DFT results

| Compound | Case | Functional | Remark | Result |
|---|---|---|---|---|
| an intermediate of the gas-phase silylation PtCl2(CO)2 + SiH4 → Pt(SiH3)Cl(CO)2 + HCl | singlet, whose only reacting bonds are the old Pt-Cl and the new Pt-Si | ωB97X-D3(BJ) | - | entropy with respect to the infinitely separated reactants (298 K, 1 bar) -121.7 J/(mol K); r(Pt–H) for the extra bond linking the two reactants 1.56 Å; Mayer bond order of the additional Pt–H bond between the two reactants 0.79; overall charge on the first reactant's atoms by Hirshfeld (stockholder) partitioning 0.03 e |
| reactant complex of the gas-phase protolysis WH2Cp2 + HCOOH → WH(HCOO)Cp2 + H2 | singlet | ωB97X-D3(BJ) | - | entropy with respect to the infinitely separated reactants (298 K, 1 bar) -151.0 J/(mol K); overall charge on the first reactant's atoms by Hirshfeld (stockholder) partitioning 0.08 e |
| the reactant complex of the gas-phase ligand exchange GaF3 + SiH2Cl2 → GaClF2 + SiH2ClF | singlet | ωB97X-D3(BJ) | - | entropy with respect to the infinitely separated reactants (298 K, 1 bar) -140.0 J/(mol K); overall charge on the first reactant's atoms by Hirshfeld (stockholder) partitioning -0.23 e |
| the product complex of the gas-phase ligand exchange Pt(MeCp)(CH3)3 + AlH3 → PtH(CH3)3 + AlH2(MeCp) | singlet | ωB97X-D3(BJ) | - | entropy with respect to the infinitely separated reactants (298 K, 1 bar) -163.4 J/(mol K); r(Pt–Al) for the extra bond linking the two reactants 2.47 Å; Mayer bond order of the additional Pt–Al bond between the two reactants 0.40; r(Pt–H) for the extra bond linking the two reactants 1.74 Å; Mayer bond order of the additional Pt–H bond between the two reactants 0.43; r(C–Al) for the extra bond linking the two reactants 2.05 Å |
| the reactant complex of the gas-phase silylation MoCl4 + SiH4 → Mo(SiH3)Cl3 + HCl | triplet | ωB97X-D3(BJ) | - | entropy with respect to the infinitely separated reactants (298 K, 1 bar) -118.9 J/(mol K); r(Mo–H) for the extra bond linking the two reactants 2.01 Å; Mayer bond order of the additional Mo–H bond between the two reactants 0.23; overall charge on the first reactant's atoms by Hirshfeld (stockholder) partitioning -0.07 e; total spin population on the atoms of the first reactant 1.98 |
| reaction intermediate of Al(CH3)3 + AlI3 → Al(CH3)2I + Al(CH3)I2 (ligand exchange, gas phase) | singlet, with both the old and the new bonds | ωB97X-D3(BJ) | - | entropy with respect to the infinitely separated reactants (298 K, 1 bar) -180.7 J/(mol K); aluminum–aluminum distance for the additional bond joining the two reactants 2.83 Å; bond order from Mayer analysis of the extra Al···Al contact between the two reacting species 0.15; overall charge on the first reactant's atoms by Hirshfeld (stockholder) partitioning 0.05 e |
| reaction intermediate of CuCl + AlH(CH3)2 → CuH + Al(CH3)2Cl (ligand exchange, gas phase) | singlet, with both the old and the new bonds | ωB97X-D3(BJ) | - | entropy with respect to the infinitely separated reactants (298 K, 1 bar) -154.8 J/(mol K); r(Cu–Al) for the extra bond linking the two reactants 2.45 Å; Mayer bond order of the additional Cu–Al bond between the two reactants 0.32; overall charge on the first reactant's atoms by Hirshfeld (stockholder) partitioning 0.16 e |
| reactant complex of the gas-phase protolysis Ir(EtCp)(chd) + HCl → Ir(chd)Cl + EtCpH | singlet; EtCpH: 1-ethylcyclopentadiene, chd: 1,3-cyclohexadiene | ωB97X-D3(BJ) | - | entropy with respect to the infinitely separated reactants (298 K, 1 bar) -131.8 J/(mol K); overall charge on the first reactant's atoms by Hirshfeld (stockholder) partitioning 0.06 e |
| product complex of the gas-phase silylation Rh(hfac)(CO)2 + SiH4 → Rh(SiH3)(CO)2 + Hhfac | singlet; Hhfac: hexafluoroacetylacetone (enol), hfac: hexafluoroacetylacetonate | ωB97X-D3(BJ) | - | entropy with respect to the infinitely separated reactants (298 K, 1 bar) -131.3 J/(mol K); overall charge on the first reactant's atoms by Hirshfeld (stockholder) partitioning -0.06 e |
| the product complex of the gas-phase ligand exchange SiH2Cl2 + Al(N(CH3)2)3 → SiH2ClN(CH3)2 + Al(N(CH3)2)2Cl | singlet | ωB97X-D3(BJ) | - | entropy with respect to the infinitely separated reactants (298 K, 1 bar) -200.8 J/(mol K); r(Si–N) for the extra bond linking the two reactants 2.05 Å; Mayer bond order of the additional Si–N bond between the two reactants 0.53; overall charge on the first reactant's atoms by Hirshfeld (stockholder) partitioning -0.31 e |
| product complex of the gas-phase ligand exchange Ti(N(CH3)2)4 + AlH3 → TiH(N(CH3)2)3 + AlH2(N(CH3)2) | singlet | ωB97X-D3(BJ) | - | entropy with respect to the infinitely separated reactants (298 K, 1 bar) -186.4 J/(mol K); r(N–Al) for the extra bond linking the two reactants 1.93 Å; Mayer bond order of the additional N–Al bond between the two reactants 0.64; overall charge on the first reactant's atoms by Hirshfeld (stockholder) partitioning 0.17 e |
| post-reaction complex of the ligand exchange SnCl2 + AlH3 → SnHCl + AlH2Cl in the gas phase | singlet | ωB97X-D3(BJ) | - | entropy with respect to the infinitely separated reactants (298 K, 1 bar) -141.7 J/(mol K); r(Sn–Al) for the extra bond linking the two reactants 3.05 Å; Mayer bond order of the additional Sn–Al bond between the two reactants 0.21; r(Sn–H) for the extra bond linking the two reactants 1.94 Å; Mayer bond order of the additional Sn–H bond between the two reactants 0.46; r(Cl–Al) for the extra bond linking the two reactants 2.23 Å |
| reactant complex of the gas-phase oxidative addition NbCp(CO)3 + HCl → NbHCpCl(CO)3 | singlet | ωB97X-D3(BJ) | - | entropy with respect to the infinitely separated reactants (298 K, 1 bar) -130.7 J/(mol K); overall charge on the first reactant's atoms by Hirshfeld (stockholder) partitioning -0.20 e |
| the reactant complex of the gas-phase reaction Ru(C2H5)Cp(CO) + SiH3NHSiH3 → RuH(N(SiH3)2)(C2H5)Cp(CO) | singlet; second reactant: a molecular model of an imide bridge; surface modeled: silicon nitride | ωB97X-D3(BJ) | - | entropy with respect to the infinitely separated reactants (298 K, 1 bar) -196.8 J/(mol K); overall charge on the first reactant's atoms by Hirshfeld (stockholder) partitioning -0.09 e |
| exit-channel complex of the gas-phase HfF4 + H → HfF3 + HF abstraction | doublet | ωB97X-D3(BJ) | - | entropy with respect to the infinitely separated reactants (298 K, 1 bar) -60.2 J/(mol K); overall charge on the first reactant's atoms by Hirshfeld (stockholder) partitioning -0.21 e; total spin population on the atoms of the first reactant 1.00 |
| an intermediate of the gas-phase ligand exchange Ni(CH2CHCH2)Cp + Al(CH3)3 → Ni(CH3)Cp + Al(CH2CHCH2)(CH3)2 | singlet, with both the old and the new bonds | ωB97X-D3(BJ) | - | entropy with respect to the infinitely separated reactants (298 K, 1 bar) -195.4 J/(mol K); r(Ni–Al) for the extra bond linking the two reactants 2.78 Å; Mayer bond order of the additional Ni–Al bond between the two reactants 0.16; overall charge on the first reactant's atoms by Hirshfeld (stockholder) partitioning 0.09 e |
| intermediate of the gas-phase ligand exchange TaF5 + Al(N(CH3)2)3 → Ta(N(CH3)2)F4 + Al(N(CH3)2)2F | singlet, with both the old and the new bonds | ωB97X-D3(BJ) | - | entropy with respect to the infinitely separated reactants (298 K, 1 bar) -182.0 J/(mol K); overall charge on the first reactant's atoms by Hirshfeld (stockholder) partitioning -0.07 e |
| reactant complex of the gas-phase ligand exchange CuCl + SiH3N(CH3)2 → Cu(N(CH3)2) + SiH3Cl | singlet | ωB97X-D3(BJ) | - | entropy with respect to the infinitely separated reactants (298 K, 1 bar) -159.9 J/(mol K); overall charge on the first reactant's atoms by Hirshfeld (stockholder) partitioning -0.20 e |
| post-reaction complex of the ligand exchange Rh(CH2CHCH2)3 + AlCl3 → Rh(CH2CHCH2)2Cl + Al(CH2CHCH2)Cl2 in the gas phase | singlet | ωB97X-D3(BJ) | - | entropy with respect to the infinitely separated reactants (298 K, 1 bar) -160.5 J/(mol K); r(Rh–Cl) for the extra bond linking the two reactants 2.51 Å; Mayer bond order of the additional Rh–Cl bond between the two reactants 0.43; overall charge on the first reactant's atoms by Hirshfeld (stockholder) partitioning 0.20 e |
| complex formed between MoOCl4 and Si(OCH3)(OSiH3)3 in the gas phase before they react to yield MoO(CH3O)Cl3 and SiCl(OSiH3)3 | singlet; second reactant: a molecular model of a methoxy group; surface modeled: silica | ωB97X-D3(BJ) | - | entropy with respect to the infinitely separated reactants (298 K, 1 bar) -214.6 J/(mol K); overall charge on the first reactant's atoms by Hirshfeld (stockholder) partitioning 0.05 e |
| entrance-channel complex for gas-phase formation of Al(SiH2CH3)(CH3)Cl from Al(CH3)2Cl and SiH2 by insertion | singlet | ωB97X-D3(BJ) | - | entropy with respect to the infinitely separated reactants (298 K, 1 bar) -156.0 J/(mol K); r(Al–H) for the extra bond linking the two reactants 1.80 Å; Mayer bond order of the additional Al–H bond between the two reactants 0.35; r(Cl–Si) for the extra bond linking the two reactants 2.33 Å; Mayer bond order of the additional Cl–Si bond between the two reactants 0.65; overall charge on the first reactant's atoms by Hirshfeld (stockholder) partitioning 0.06 e |
| product complex of the gas-phase ligand exchange Nb((CH3)3CN)(N(CH3)2)3 + SiH2Cl2 → Nb((CH3)3CN)(N(CH3)2)2Cl + SiH2ClN(CH3)2 | singlet | ωB97X-D3(BJ) | - | entropy with respect to the infinitely separated reactants (298 K, 1 bar) -220.1 J/(mol K); r(N–Si) for the extra bond linking the two reactants 1.99 Å; Mayer bond order of the additional N–Si bond between the two reactants 0.54; overall charge on the first reactant's atoms by Hirshfeld (stockholder) partitioning 0.42 e |
| pre-reaction complex of the gas-phase ligand exchange TaBr5 + AlH(CH3)2 → TaHBr4 + Al(CH3)2Br | singlet | ωB97X-D3(BJ) | - | entropy with respect to the infinitely separated reactants (298 K, 1 bar) -190.2 J/(mol K); r(Ta–C) for the extra bond linking the two reactants 2.37 Å; Mayer bond order of the additional Ta–C bond between the two reactants 0.66; r(Ta–H) for the extra bond linking the two reactants 2.29 Å; Mayer bond order of the additional Ta–H bond between the two reactants 0.12; overall charge on the first reactant's atoms by Hirshfeld (stockholder) partitioning 0.05 e |
| the product complex of the gas-phase ligand exchange Ga(C2H5)3 + BH3 → GaH(C2H5)2 + BH2CH2CH3 | singlet | ωB97X-D3(BJ) | - | entropy with respect to the infinitely separated reactants (298 K, 1 bar) -155.0 J/(mol K); r(Ga–B) for the extra bond linking the two reactants 2.22 Å; Mayer bond order of the additional Ga–B bond between the two reactants 0.34; r(Ga–H) for the extra bond linking the two reactants 1.79 Å; Mayer bond order of the additional Ga–H bond between the two reactants 0.42; overall charge on the first reactant's atoms by Hirshfeld (stockholder) partitioning 0.18 e |
| reactant complex of the gas-phase reaction HfCpCl3 + cyclo[OSiH2OSiH2] → Hf(OSiH2OSiH2Cl)CpCl2 | singlet; second reactant: a molecular model of a siloxane ring of two Si; surface modeled: silica | ωB97X-D3(BJ) | - | entropy with respect to the infinitely separated reactants (298 K, 1 bar) -181.1 J/(mol K); r(Cl–Si) for the extra bond linking the two reactants 2.97 Å; Mayer bond order of the additional Cl–Si bond between the two reactants 0.17; overall charge on the first reactant's atoms by Hirshfeld (stockholder) partitioning -0.05 e |
| the reactant complex of the gas-phase protolysis TaBr5 + CH3OH → Ta(CH3O)Br4 + HBr | singlet | ωB97X-D3(BJ) | - | entropy with respect to the infinitely separated reactants (298 K, 1 bar) -146.7 J/(mol K); overall charge on the first reactant's atoms by Hirshfeld (stockholder) partitioning -0.21 e |
| product complex of the gas-phase ligand exchange Pt(acac)2 + AlH(CH3)2 → PtH(acac) + Al(acac)(CH3)2 | singlet; acac: acetylacetonate | ωB97X-D3(BJ) | - | entropy with respect to the infinitely separated reactants (298 K, 1 bar) -165.1 J/(mol K); overall charge on the first reactant's atoms by Hirshfeld (stockholder) partitioning 0.00 e |
| product complex of the gas-phase protolysis Ir(EtCp)(chd) + CH3OH → Ir(CH3O)(chd) + EtCpH | singlet; EtCpH: 1-ethylcyclopentadiene, chd: 1,3-cyclohexadiene | ωB97X-D3(BJ) | - | entropy with respect to the infinitely separated reactants (298 K, 1 bar) -164.0 J/(mol K); overall charge on the first reactant's atoms by Hirshfeld (stockholder) partitioning 0.19 e |
| pre-reaction complex of the gas-phase ligand exchange MoF6 + Al(CH3)2Cl → MoClF5 + Al(CH3)2F | singlet | ωB97X-D3(BJ) | - | entropy with respect to the infinitely separated reactants (298 K, 1 bar) -138.0 J/(mol K); overall charge on the first reactant's atoms by Hirshfeld (stockholder) partitioning 0.21 e |
| the product complex of the gas-phase silylation Rh(cod)Cp + SiH4 → Rh(SiH3)(cod) + CpH | singlet; cod: 1,5-cyclooctadiene | ωB97X-D3(BJ) | - | entropy with respect to the infinitely separated reactants (298 K, 1 bar) -167.0 J/(mol K); r(C–Si) for the extra bond linking the two reactants 3.04 Å; Mayer bond order of the additional C–Si bond between the two reactants 0.12; overall charge on the first reactant's atoms by Hirshfeld (stockholder) partitioning 0.17 e |
| post-reaction complex of the ligand exchange NbF5 + AlI3 → NbF4I + AlFI2 in the gas phase | singlet | ωB97X-D3(BJ) | - | entropy with respect to the infinitely separated reactants (298 K, 1 bar) -173.8 J/(mol K); r(F–Al) for the extra bond linking the two reactants 1.80 Å; Mayer bond order of the additional F–Al bond between the two reactants 0.63; overall charge on the first reactant's atoms by Hirshfeld (stockholder) partitioning -0.08 e |
| reactant complex of the gas-phase reaction WCl5 + cyclo[NHSiH2NHSiH2] → W(cyclo[NSiH2NHSiH2])Cl4 + HCl | doublet; second reactant: a molecular model of a silazane ring of two Si; surface modeled: silicon nitride | ωB97X-D3(BJ) | a structure keeps a stray imaginary mode | entropy with respect to the infinitely separated reactants (298 K, 1 bar) -176.1 J/(mol K) |